DFT results

(001)-oriented K2TeBr4I2 surface (space group C2/m), 12.9 Å thick film by DFT (PBEsol) → electron affinity 4.04 eV
NiPSe3 (space group C2/m), sheet, 2 layers by hybrid DFT (HSE06) (remark: not the ground state) → electron affinity 4.08 eV
(100)-oriented In2TeS4 surface (space group I4/m), 14.5 Å thick film by DFT (PBEsol) → electron affinity 4.72 eV
(11-20)-oriented MgZnSSe surface (space group R3m), 6.0 Å thick film by DFT (PBEsol) → electron affinity 3.40 eV
(11-20)-oriented Cd3Zn2SSe4 surface (space group R3m), 8.3 Å thick film by hybrid DFT (HSE06) → electron affinity 3.88 eV
BeZn4S5 (space group I-4m2), (100) surface, 5.6 Å film by hybrid DFT (HSE06) → electron affinity 3.57 eV
calcium gold arsenide CaAuAs (space group P63mc), (11-20) face, 8.8 Å thick film by DFT (r2SCAN) → electron affinity 3.33 eV
(11-20)-oriented CaCdPH surface (space group P63mc), 8.4 Å thick film by r2SCAN+D3(BJ)-ATM → electron affinity 2.61 eV
magnesium cadmium oxide Mg2CdO3 (space group Cc), (010) face, 5.0 Å thick film by DFT (r2SCAN) → electron affinity 3.23 eV
calcium silver tin sulfide CaAg2SnS4 (space group I-42m), (100) face, 9.2 Å thick film by DFT (PBEsol) → electron affinity 4.07 eV
cesium lanthanum telluride CsLaTe2 (space group R-3m), (11-20) face, 11.7 Å thick film by DFT (r2SCAN) → electron affinity 2.50 eV
beryllium zinc tin arsenide BeZnSn2As4 (space group I-4), (100) face, 11.4 Å thick film by DFT-LDA → electron affinity 4.18 eV
thallium hafnium selenide Tl2HfSe3 (space group P21/m), (010) face, 4.0 Å thick film by EV93 → electron affinity 2.94 eV
Sr2FeO3 (space group Immm), (001) surface, 12.4 Å film by HISS (remark: doubtful) → electron affinity 0.90 eV
(100)-oriented InAl4PSb4 surface (space group I-4), 19.2 Å thick film by TASK → electron affinity 4.17 eV
IrBiO4 (space group P21/c), (001) surface, 3.7 Å film by DFT (PBEsol) → electron affinity 4.78 eV
ThOHCl (space group R-3m), free-standing 2D crystal, 3-layer stack by DFT-LDA → electron affinity 4.19 eV
strontium thallium oxide SrTl2O2 (space group R-3m), free-standing 2D crystal, 1L by HSE06+D3 → electron affinity 2.53 eV
scandium oxybromide, free-standing 2D crystal by BLYP → electron affinity 3.81 eV
MoSeTe (space group Imm2), free-standing 2D crystal, 2-layer stack by DFT-LDA → electron affinity 4.21 eV
silver chromium gallium fluoride Ag2CrGaF8 (space group Cmmm), (010) face, 11.4 Å thick film by hybrid DFT (HSE06) → electron affinity 4.00 eV
CaMnF6 (space group C2/m), (010) surface, 14.3 Å film by TM → electron affinity 6.01 eV
(001)-oriented CuGaOS surface (space group P21/c), 14.7 Å thick film by DFT (r2SCAN) → electron affinity 4.01 eV
silver mercury aluminum selenide AgHg2AlSe4 (space group I-42m), (100) face, 9.0 Å thick film by rMS-RPBEl → electron affinity 4.42 eV